Formula, Case, Method, Remark, Result
gas-phase ligand exchange CuCl + Al(N(CH3)2)3 → Cu(N(CH3)2) + Al(N(CH3)2)2Cl, -, collision-limit rate theory on PBE0-D3(BJ)//ωB97X-D3(BJ), "not checked against measurements; no saddle was found, and the real rate may be far lower; the pair may be trapped as a complex", "log10 of an upper bound on the rate constant in cm³ molecule⁻¹ s⁻¹ (100 °C, high-pressure limit) -16.4; log10 of an upper bound on the rate constant in cm³ molecule⁻¹ s⁻¹ (200 °C, high-pressure limit) -14.5; log10 of an upper bound on the rate constant in cm³ molecule⁻¹ s⁻¹ (300 °C, high-pressure limit) -13.3; log10 of an upper bound on the rate constant in cm³ molecule⁻¹ s⁻¹ (400 °C, high-pressure limit) -12.4"
monoclinic HfO2 (P21/c) alloyed with Si at 6.25% of the metal sites, "clamped to the polar phase's (111) plane at -1% biaxial strain, in its own lowest orientation, one quasi-random Hf30Si2O64 cell", HSE06 on r2SCAN+rVV10 geometries, not checked against measurements; the monoclinic phase is strongly distorted, calculated band gap (counting any defect levels) 6.14 eV